First-principles data

- ZnPbTe2 in #160, -1% equibiaxial strain in (0001): rSCAN electron effective mass m* 0.35 m₀